gaseous Ti(SH)⁻, triplet, anion of: (sulfanyl)titanium by B2GP-PLYP-D3(BJ)//ωB97X-D3(BJ) (remark: the singlet is spin-contaminated, so the true gap is probably about twice this) => E(singlet) − E(triplet) 0.50 eV
cyclo[C(CHCH)CH(O)CHCHCHCH](ads) + O(ads) → cyclo[C(CHC)CH(O)CHCHCHCH](ads) + OH(ads) on Ru(10-11) by r2SCAN+rVV10//rev-vdW-DF2 (remark: the same calculation in rev-vdW-DF2 missed its lab check) => ETS − EIS, with the reactants adsorbed separately as the initial state 1.31 eV
gas-phase reaction InEt2(hmds) → InHEt(hmds) + C2H4, hmds: bis(trimethylsilyl)amido by transition-state theory on r2SCAN-D4//PBE0-D3(BJ) (remark: not checked against measurements) => log10 k_uni (s⁻¹) in the high-pressure limit at 200 °C -5.7, log10 k_uni (s⁻¹) in the high-pressure limit at 300 °C -2.4, log10 k_uni (s⁻¹) in the high-pressure limit at 400 °C -0.1
pristine Cu(100), ordered monolayer of the carboxylic acid C7H6O2 (R-COOH → RCOO* + ½ H2, R = phenyl), grafting density 3.94 molecules/nm², 2 per simulation cell by rev-vdW-DF2 (remark: this kind of calculation missed its lab check; such tilts were far too large) => average angle between the molecular tails and the surface normal 34 deg
orthorhombic antipolar Hf0.5Zr0.5O2 (space group No. 61, Pbca) containing silicon on 6.25% of its cation sites, polar-phase (111) in-plane lattice, ε∥ = 0%, this phase in its lowest-energy epitaxial orientation, single quasirandom Hf15Zr15Si2O64 supercell by DFT-LDA (remark: not checked against measurements) => shortest lattice parameter of the pseudocubic cell 4.968 Å, median of the three pseudocubic lattice parameters 5.003 Å, pseudocubic long-axis length 5.174 Å
CH2NCH adsorbed on Mo/Si-terminated tetragonal MoSi2(110) by r2SCAN+rVV10//rev-vdW-DF2 (remark: the same calculation in rev-vdW-DF2 missed its lab check) => formation energy relative to CH4(g), NH3(g) and H2(g) 2.41 eV
reaction Al(iPr-amd)(C2H5)2* → Al(iPr-amd)(C2H5)* + C2H5* on Al/Ni-terminated NiAl(110), iPr-amd: N,N'-diisopropylacetamidinate by RPBE//rev-vdW-DF2 => transition-state level on the energy profile, with the gas-phase reactant as zero 1.69 eV
a-HfO2 with a surface OH coverage of 6.7 per nm², reaction nPrCOOH → C4H7O2* + H* (by O-H scission; nPrCOOH = butanoic acid), 1.19 nm² surface unit cell by r2SCAN+rVV10 (remark: not checked against measurements; one patch of a glass that a learned potential made; other bonds change too) => reaction energy before product desorption, relative to the separated reactants -1.73 eV
the aqueous conversion of [WO3(H3SiO4)]⁻ (tetrahedral, singlet, ligand bound by 1 O, protonated at O ×3) to [WO2(H3SiO4)(OH)2]⁻ (square pyramidal, singlet, ligand bound by 1 O, protonated at O ×3), balanced by liquid water; ligand, in any protonation state: silicate by r2SCAN-D4/SMD//B3LYP-D4 with no outer waters (remark: not checked against measurements) => ΔG°(25 °C) 7.2 kJ mol⁻¹
GeCl + NH2 dissociation channel of the isolated GeCl(NH2) molecule by r2SCAN-D4//ωB97X-D3(BJ) (remark: not checked against measurements) => 0 K bond dissociation energy 3.65 eV
O-vacancy defect near the Hf0.5Zr0.5O2(100) (orthorhombic)/SiO2 (amorphous) interface, site 5.9 Å inside orthorhombic Hf0.5Zr0.5O2, counted from interface 1, coordinated to 1 Hf and 2 Zr by HSE06 hybrid DFT (remark: one site in one model) => net spin magnetic moment in charge state -1 1 μ_B, shortest distance between neighbouring atoms across the vacancy, Hf-Zr, charge state -1 3.40 Å, Hirshfeld spin on the main spin-bearing atom, Zr, q = -1 0.39 μ_B
c-Si, Zn-vacancy complex (V_Si–Zn_Si), most stable configuration of each charge state by DD-r2SCAN (remark: the spin is unsure) => (-/2-) level relative to the valence band maximum 0.87 eV, pressure coefficient of ε(-1/-2) − EV 86 meV/GPa, d[EC − ε(-1/-2)]/dP -103 meV/GPa